Calculated properties

When a Ga atom (with a share of the trapped electrons; neighbours O at 1.87, 1.93 and 2.06 Å; nearest metal In at 2.85 Å; 1.55 Å from the defect) at an O vacancy (charge 0; the missing O was bonded to 2 In, 1 Ga and 1 Zn; nearest metals Ga at 1.5 Å, Zn at 2.2 Å, In at 2.3 Å, In at 2.8 Å and Ga at 3.3 Å) in amorphous InGaZnO4 (cooled at 270 K/ps) is calculated with HSE06 on r2SCAN geometries (remark: such values missed their lab check; a learned potential made the glass), the ⁷¹Ga quadrupolar coupling constant C_Q is 24.3 MHz and the quadrupole asymmetry parameter η is 0.15.